First-principles data

ordered InAs0.5Sb0.5 (space group P-4m2), at 1.5 GPa / PBE / minimum optical phonon frequency ω_min at the Γ point (imaginary modes negative): 40.05 cm⁻¹
defect chalcopyrite Ga2Se4Zn, under biaxial strain of +3% in the (001) plane / PBE / minimum optical phonon frequency ω_min at the Γ point (imaginary modes negative): 77.33 cm⁻¹